Calculated properties

We ran binary-encounter-Bethe (BEB) theory on G0W0 levels//ωB97X-D3(BJ) on gaseous In(NCO) (name: (isocyanato)indium) (remark: not checked against measurements) and found that its electron-impact TICS at 70 eV is 9.16 Å², its electron-impact TICS at 100 eV is 9.20 Å², its electron-impact TICS at 200 eV is 7.78 Å², its electron-impact TICS at 500 eV is 4.87 Å² and its electron-impact TICS at 1000 eV is 3.05 Å². When a sodium interstitial defect in TiC (#225) is calculated with RPBE on r2SCAN geometries (remark: not checked against measurements; it pushes an atom of C off its site), the E_sol(Na) vs. bulk Na is 7.07 eV. When Pt at the coincidence interface of Mo(110) with TiN(001) (one solute atom per 0.84 nm², matched at 12:10 surface cells, rotated by 26.2°, TiN strained by -1.9% and -4.1%) is calculated with r²SCAN (remark: this method missed its lab check; an idealized interface, with no sites tried inside the TiN; the fracture surfaces are metastable), the Δ(2γ_int) per solute atom in the Rice-Wang model, solute on the TiN fracture surface (negative = embrittling) is 2.49 eV and the change in Griffith work of interfacial separation due to the solute, per unit area, solute on the TiN free surface after cleavage is 0.47 J/m^2. We ran r2SCAN+rVV10 on (0001)-oriented wurtzite Al0.67Sc0.33N between short-circuited rhodium-terminated RhAl(001) electrodes (8 cation planes thick, ordered alloy with zigzag chains of the rarer cation, CsCl-type RhAl strained to fit the film, abrupt single-domain model, polarized from bottom to top, with one N moved from the film's outermost layer into the electrode at the bottom interface, one per 83 Å², neutral cell) (remark: not checked against measurements; the electrode is strained by up to 5.3%) and found that its energy change on moving that nitrogen atom into the electrode is 3.79 eV, its excess Bader electron count due to the defect, summed over the bottom electrode's own atoms is -0.54, its defect-induced Bader electron gain of the top electrode's own atoms is -0.05, its Bader charge of the displaced N is -1.94 e and its distance of the displaced N past the first metallic plane of the electrode is 1.37 angstrom. We ran r²SCAN on an O vacancy in the near-interface region of SiO2 on strained Si0.75Ge0.25(001) (matched to Si) (distance to interface 1 = 5.6 Å, in a-SiO2, Si coordination number 2) (remark: one site in one model; shallow levels aren't counted) and found that its thermodynamically stable charge state for all Fermi levels in the Si0.75Ge0.25 gap is 0.00 e. When a substitutional carbon impurity paired with a substitutional phosphorus impurity in diamond-cubic Ge (μ_tot(q = 0) = 1 μB, μ_tot(q = -1) = 0 μB) is calculated with DD-r2SCAN (remark: the pair isn't bound at some charges; such values missed their lab check), the spectral width of the emission at T = 0 K (h⁺ capture, initial q = -1) is 0.13 eV. When the band of the O-H stretch of weakly hydrogen-bonded OH bonded to Hf and Si (one mode per cell) at the reacting site after the step O-HfBr3* + H2S → O-HfBr2(SH)* + HBr (earlier: HfBr4 binds at O-H and loses Br as HBr) on hydroxylated α-cristobalite SiO2(101) (single silanols, 4.9 OH/nm²) (A_cell = 1.6 nm²) is calculated with rev-vdW-DF2 (remark: the product may have lower forms), the avg. bond length (stretching bonds) is 0.987 angstrom. When a Ga atom (bonded to 4 O at 1.84 to 1.88 Å) in amorphous 1:3:6 indium-gallium-zinc oxide (defect-free quenched configuration #6) is calculated with HSE06 on r2SCAN geometries (remark: such values missed their lab check; a learned potential made the glass; the sign means little, as η is near 1), the ⁷¹Ga C_Q is 14.6 MHz. We ran HSE06 on Bi on Si's site next to interstitial Si in diamond cubic Si (Fd-3m) (net spin 0 μB at charge +1 and 1 μB at charge 0, in a metastable form at charge 0) and found that its ε(+/0) − E_v is 0.96 eV and its E_c − ε(+/0) is 0.18 eV. We ran TASK on r2SCAN geometries on Zn2SnO4 (P4122) with 3.12% of the Zn atoms replaced by Hf (7.7×10²⁰ cm⁻³) (periodic supercell, dopant charge state q = 0, site next to 6 O, undoped r2SCAN cell parameters, SOC not included) (remark: not checked against measurements) and found that its centre of the Hf d level in the conduction band measured from the top of the valence band is 5.83 eV, its energy above the valence band edge of the bottom of the conduction-band Hf d level is 5.45 eV, its upper edge of the Hf d level in the conduction band relative to the VBM is 6.33 eV, its occupancy of the Hf d level in the conduction band is 0.0 % and its dopant (Hf) contribution to the Hf d level within the conduction band (CB) is 35 %. We ran HSE06 on r2SCAN geometries on an In atom (bonded to 6 O at 2.08 to 2.32 Å) in In-Zn-O in the amorphous phase (In:Zn at. ratio 2:1) (defect-free quenched configuration #5) (remark: such values missed their lab check, which had only other elements; a learned potential made the glass) and found that its nuclear quadrupole interaction constant C_Q(¹¹⁵In) is -208 MHz. When cleavage on the (001) plane of FeNi (P4/mmm) (L10 structure, cut between atomic planes 1.77 Å apart, with Ni outermost on one side and Fe on the other) is calculated with GGA-PBEsol, the unrelaxed separation energy at an opening displacement of 0.15 Å is 0.158 J/m^2, the unrelaxed separation energy at an opening displacement of 0.3 Å is 0.540 J/m^2, the unrelaxed separation energy at an opening displacement of 0.45 Å is 1.048 J/m^2, the unrelaxed separation energy at an opening displacement of 0.6 Å is 1.616 J/m^2, the unrelaxed separation energy at an opening displacement of 0.8 Å is 2.369 J/m^2 and the unrelaxed separation energy at an opening displacement of 1.05 Å is 3.213 J/m^2. When the reaction SiH3CH3* → CH3* + SiH3* on Si-terminated NbSi2(10-12) precovered with 7.8 CH3 per nm² (lateral cell area: 1.53 nm²) is calculated with harmonic transition-state theory on rev-vdW-DF2 (remark: this method missed its lab check on clean surfaces' barriers; the barrier may be far too high, as the path may not begin at the reactant's lowest pose; the surface itself rearranges; the layer rearranges into a higher form than its reference, and a lower one may exist; may include a further rebuilding of the surface; only an estimate, as no saddle converged), the log10 of the reactive sticking probability at 300 °C, assuming no blocking by the layer is -15.0. When a titanium-for-hafnium substitution paired with an oxygen self-interstitial in m-HfO2 (charge +1, spin 1/2, about C1 symmetry, nucleus: Hf with 8 O at 2.08 to 2.35 Å, 2.17 Å from the atom with the most spin) is calculated with PBEsol on HSE06 geometries, the atomic spin population (Voronoi partitioning) is -0.009 electrons. We ran r2SCAN+rVV10 on the reaction Ga(C2H5)3(g) → Ga(C2H5)2* + C2H5* (dissociative adsorption) at two atoms of one trimer (bare As and bare As) on bare (111)B face of GaAs reconstructed with 2×2 periodicity (lateral cell area of 1.66 nm²) (remark: this method missed its lab check on barriers; other bonds change too) and found that its activation energy of the reverse reaction is 0.77 eV. We ran GGA-PBEsol on Cl diffusion along the Rh Σ5(001) twist GB (fcc) (remark: the same calculation in r2SCAN missed its lab check; may depend on the cell's width) and found that its change in diffusion activation energy from bulk to boundary (direction of lowest activation energy) is -1.25 eV and its activation enthalpy of s·δ·D_gb relative to volume diffusion, lowest-energy direction is -2.72 eV.